DFT results

## NbW5 (space group Cmmm), (010) surface, ending in 2 W over 2 W and, on the other side, ending in NbW over 2 W
DFT (r2SCAN) results
mean E_surf: 4.11 J/m²
average isotropic surface stress (positive = tensile): 3.2 N/m

## Mg2In3Sn3 (010) (space group No. 47), top layer In3Sn, then Mg2Sn2
DFT (r2SCAN) results
E_vac − EF: 4.12 eV

## BeGeN2 (space group Pna21), (110) surface, ending in GeN over GeN and BeN, from the bulk band edges
DFT (r2SCAN) results
ionization potential: 6.52 eV

## CdAlSbS (space group No. 160), point defect Al_Cd
hybrid DFT (HSE06) results
charge-state transition level (1+/0) referenced to the VBM: 1.02 eV
donor ionization energy (1+/0): 0.02 eV

## NaAuS4O14 (010) (space group No. 14), top layer O, then O, S and 2 O, from the bulk band edges
hybrid DFT (HSE06) results
ionization potential: 10.33 eV

## C18H12CuKN2O2 (001) (space group No. 2), top layer H (out of CH), then H, H (out of CH), C, C, C, C (out of CH), 2 H, C, C (out of CH) and CH
r²SCAN+rVV10 results
surface energy γ: 0.12 J/m²

## CsFeCl4 (100) (space group No. 62), top layer Cl, then Cs
r²SCAN+U+rVV10 results
magnetization integrated within the sphere around each topmost Fe atom: 3.91 μ_B

## CaF2 (space group No. 225), (H_i–V_F) defect complex
hybrid DFT (HSE06) results
binding energy Eb (V_F (q = +1) + H_i (q = +1) -> (V_F-H_i) (q = +2), energy cost of separating the pair): -0.24 eV